a-Si3N4 slab terminated by NH2 (4.3 nm⁻²) and NH (4.3 nm⁻²), N,N-dimethylaniline adsorbed, 1.16 nm² of surface per supercell | transition-state theory on rev-vdW-DF2//r2SCAN+rVV10 (remark: not checked against measurements; one patch of a glass that a learned potential made; the reference surface relaxed to a lower form; the slab has a lower form) | activation energy for molecular desorption from the Arrhenius equation at 250 °C 0.60 eV | base-10 logarithm of the rate constant for desorption of the intact molecule in s⁻¹ at 150 °C 10.3 | base-10 logarithm of the rate constant for desorption of the intact molecule in s⁻¹ at 250 °C 11.7 | base-10 logarithm of the rate constant for desorption of the intact molecule in s⁻¹ at 350 °C 12.6
amorphous Al2O3 film surface with an areal OH density of 7.2/nm², MoCl5 adsorbed on a full inhibitor layer of dichlorodimethylsilane (bound by SiMe2Cl2 + H* → SiC2H6Cl* + HCl; 3.6 per nm²), less one molecule per cell,, 1.11 nm² of surface per supercell | transition-state theory on optB88-vdW//r2SCAN+rVV10 (remark: not checked against measurements; one patch of a glass that a learned potential made; the slab has a lower form; with estimated vibrations) | activation energy for molecular desorption from the Arrhenius equation at 400 °C 0.73 eV | base-10 logarithm of the rate constant for desorption of the intact molecule in s⁻¹ at 250 °C 9.5 | base-10 logarithm of the rate constant for desorption of the intact molecule in s⁻¹ at 400 °C 11.1 | base-10 logarithm of the rate constant for desorption of the intact molecule in s⁻¹ at 550 °C 12.1
bare TiN(100), MoCl5 adsorbed on a full inhibitor layer of benzotriazole (bound by benzotriazole → C6H4N3* + ½ H2; 5.0 per nm²), less one molecule per cell,, 1.78 nm² cell | transition-state theory on r2SCAN+rVV10 (remark: not checked against measurements; it binds more strongly between the inhibitors; its electronic state is in doubt; the adsorbed precursor is ionized, so this holds only at about one per cell; with estimated vibrations) | activation energy for molecular desorption from the Arrhenius equation at 400 °C 1.03 eV | log₁₀ of the Arrhenius prefactor for desorption of the intact molecule, in s⁻¹, at 400 °C 16.8 | base-10 logarithm of the rate constant for desorption of the intact molecule in s⁻¹ at 250 °C 6.9 | base-10 logarithm of the rate constant for desorption of the intact molecule in s⁻¹ at 400 °C 9.2 | base-10 logarithm of the rate constant for desorption of the intact molecule in s⁻¹ at 550 °C 10.6
amorphous HfO2 film surface with an areal OH density of 6.7/nm², bis(2,4-dimethylpentadienyl)ruthenium adsorbed, 1.19 nm² of surface per supercell | transition-state theory on rev-vdW-DF2//r2SCAN+rVV10 (remark: not checked against measurements; one patch of a glass that a learned potential made) | activation energy for molecular desorption from the Arrhenius equation at 250 °C 1.08 eV | base-10 logarithm of the rate constant for desorption of the intact molecule in s⁻¹ at 150 °C 5.0 | base-10 logarithm of the rate constant for desorption of the intact molecule in s⁻¹ at 250 °C 7.5 | base-10 logarithm of the rate constant for desorption of the intact molecule in s⁻¹ at 350 °C 9.1 | base-10 logarithm of the rate constant for desorption of the intact molecule in s⁻¹ at 450 °C 10.3
clean (0001) facet of Ru, hexamethyldisilazane adsorbed, 1.01 nm² of surface per supercell | transition-state theory on rev-vdW-DF2//r2SCAN+rVV10 (remark: this method missed its lab check on desorption) | activation energy for molecular desorption from the Arrhenius equation at 250 °C 0.73 eV | base-10 logarithm of the rate constant for desorption of the intact molecule in s⁻¹ at 150 °C 8.8 | base-10 logarithm of the rate constant for desorption of the intact molecule in s⁻¹ at 250 °C 10.5 | base-10 logarithm of the rate constant for desorption of the intact molecule in s⁻¹ at 350 °C 11.6 | base-10 logarithm of the rate constant for desorption of the intact molecule in s⁻¹ at 450 °C 12.4
bare W(110), tetrakis(dimethylamido)zirconium adsorbed on a full inhibitor layer of (dimethylamino)trimethylsilane (bound by SiMe3(NMe2) → SiC5H14N* + ½ H2; 2.0 per nm²), less one molecule per cell,, 1.48 nm² cell | transition-state theory on optB88-vdW//r2SCAN+rVV10 (remark: not checked against measurements; with estimated vibrations) | activation energy for molecular desorption from the Arrhenius equation at 250 °C 1.96 eV | base-10 logarithm of the rate constant for desorption of the intact molecule in s⁻¹ at 150 °C 0.7 | base-10 logarithm of the rate constant for desorption of the intact molecule in s⁻¹ at 250 °C 5.2 | base-10 logarithm of the rate constant for desorption of the intact molecule in s⁻¹ at 350 °C 8.2
clean (110) facet of Mo, Mo(C6H6)2 adsorbed on a full inhibitor layer of (dimethylamino)trimethylsilane (bound by SiMe3(NMe2) → SiC5H14N* + ½ H2; 2.0 per nm²), 1.54 nm² of surface per supercell | transition-state theory on r2SCAN+rVV10 (remark: not checked against measurements; a structure isn't fully relaxed; with estimated vibrations) | activation energy for molecular desorption from the Arrhenius equation at 250 °C 0.54 eV | log₁₀ of the Arrhenius prefactor for desorption of the intact molecule, in s⁻¹, at 250 °C 16.4 | base-10 logarithm of the rate constant for desorption of the intact molecule in s⁻¹ at 150 °C 10.0 | base-10 logarithm of the rate constant for desorption of the intact molecule in s⁻¹ at 250 °C 11.2 | base-10 logarithm of the rate constant for desorption of the intact molecule in s⁻¹ at 350 °C 12.0
SiO2 (amorphous, 4.1 surface F per nm²), butanethiol adsorbed, 1.45 nm² of surface per supercell | transition-state theory on HSE06-D3(BJ)//r2SCAN+rVV10 (remark: not checked against measurements; one patch of a glass that a learned potential made; the slab has a lower form) | activation energy for molecular desorption from the Arrhenius equation at 250 °C 0.61 eV | base-10 logarithm of the rate constant for desorption of the intact molecule in s⁻¹ at 150 °C 9.7 | base-10 logarithm of the rate constant for desorption of the intact molecule in s⁻¹ at 250 °C 11.2 | base-10 logarithm of the rate constant for desorption of the intact molecule in s⁻¹ at 350 °C 12.1 | base-10 logarithm of the rate constant for desorption of the intact molecule in s⁻¹ at 450 °C 12.7
hydroxylated monoclinic ZrO2(-111) facet bearing 4.5 bridging OH groups per square nanometer, (cyclopentadienyl)tris(dimethylamido)hafnium adsorbed, 1.33 nm² of surface per supercell | transition-state theory on ωB97M-V//r2SCAN+rVV10 (remark: not checked against measurements; a lower, reacted state exists; includes a rearrangement of the surface) | activation energy for molecular desorption from the Arrhenius equation at 250 °C 1.42 eV | base-10 logarithm of the rate constant for desorption of the intact molecule in s⁻¹ at 150 °C 5.9 | base-10 logarithm of the rate constant for desorption of the intact molecule in s⁻¹ at 250 °C 9.2 | base-10 logarithm of the rate constant for desorption of the intact molecule in s⁻¹ at 350 °C 11.4 | base-10 logarithm of the rate constant for desorption of the intact molecule in s⁻¹ at 450 °C 12.9
amorphous TiO2 with 4.1 OH per nm², MoO2Cl2 adsorbed on a full inhibitor layer of butanethiol (bound by BuSH + OH* → C4H9S* + H2O; 2.7 per nm²), 1.46 nm² cell | transition-state theory on r2SCAN+rVV10 (remark: not checked against measurements; one patch of a glass that a learned potential made; with estimated vibrations) | activation energy for molecular desorption from the Arrhenius equation at 400 °C 1.30 eV | log₁₀ of the Arrhenius prefactor for desorption of the intact molecule, in s⁻¹, at 400 °C 17.9 | base-10 logarithm of the rate constant for desorption of the intact molecule in s⁻¹ at 250 °C 5.4 | base-10 logarithm of the rate constant for desorption of the intact molecule in s⁻¹ at 400 °C 8.2 | base-10 logarithm of the rate constant for desorption of the intact molecule in s⁻¹ at 550 °C 9.9
clean (111) facet of Cu, isopropoxodimethylaluminium adsorbed on a full inhibitor layer of butanethiol (bound by BuSH → C4H9S* + ½ H2; 6.1 per nm²), less one molecule per cell,, 1.48 nm² of surface per supercell | transition-state theory on r2SCAN+rVV10 (remark: not checked against measurements; the inhibitors move aside, over an unknown barrier; with estimated vibrations) | activation energy for molecular desorption from the Arrhenius equation at 250 °C 0.90 eV | log₁₀ of the Arrhenius prefactor for desorption of the intact molecule, in s⁻¹, at 250 °C 18.8 | base-10 logarithm of the rate constant for desorption of the intact molecule in s⁻¹ at 150 °C 8.1 | base-10 logarithm of the rate constant for desorption of the intact molecule in s⁻¹ at 250 °C 10.2 | base-10 logarithm of the rate constant for desorption of the intact molecule in s⁻¹ at 350 °C 11.5
clean C54-TiSi2(001), MoOF4 adsorbed, 1.57 nm² of surface per supercell | transition-state theory on r2SCAN+rVV10 (remark: not checked against measurements; a lower, reacted state exists; the slab has a lower form) | activation energy for molecular desorption from the Arrhenius equation at 250 °C 2.84 eV | log₁₀ of the Arrhenius prefactor for desorption of the intact molecule, in s⁻¹, at 250 °C 16.6 | base-10 logarithm of the rate constant for desorption of the intact molecule in s⁻¹ at 150 °C -17.2 | base-10 logarithm of the rate constant for desorption of the intact molecule in s⁻¹ at 250 °C -10.7 | base-10 logarithm of the rate constant for desorption of the intact molecule in s⁻¹ at 350 °C -6.3 | base-10 logarithm of the rate constant for desorption of the intact molecule in s⁻¹ at 450 °C -3.2
Co native oxide surface model: wurtzite CoO(0001), 5.7 OH/nm², all bridging, tricarbonyl(trimethylenemethane)ruthenium adsorbed, 1.40 nm² of surface per supercell | transition-state theory on r2SCAN+rVV10 (remark: not checked against measurements) | activation energy for molecular desorption from the Arrhenius equation at 250 °C 0.57 eV | log₁₀ of the Arrhenius prefactor for desorption of the intact molecule, in s⁻¹, at 250 °C 17.1 | base-10 logarithm of the rate constant for desorption of the intact molecule in s⁻¹ at 150 °C 10.3 | base-10 logarithm of the rate constant for desorption of the intact molecule in s⁻¹ at 250 °C 11.6 | base-10 logarithm of the rate constant for desorption of the intact molecule in s⁻¹ at 350 °C 12.4 | base-10 logarithm of the rate constant for desorption of the intact molecule in s⁻¹ at 450 °C 13.1
bare Ge(100), with buckled dimers (p(2×2)), PH3 adsorbed, 1.28 nm² cell | transition-state theory on r2SCAN+rVV10 | activation energy for molecular desorption from the Arrhenius equation at 250 °C 0.92 eV | log₁₀ of the Arrhenius prefactor for desorption of the intact molecule, in s⁻¹, at 250 °C 15.3 | base-10 logarithm of the rate constant for desorption of the intact molecule in s⁻¹ at 150 °C 4.3 | base-10 logarithm of the rate constant for desorption of the intact molecule in s⁻¹ at 250 °C 6.5 | base-10 logarithm of the rate constant for desorption of the intact molecule in s⁻¹ at 350 °C 7.9 | base-10 logarithm of the rate constant for desorption of the intact molecule in s⁻¹ at 450 °C 8.9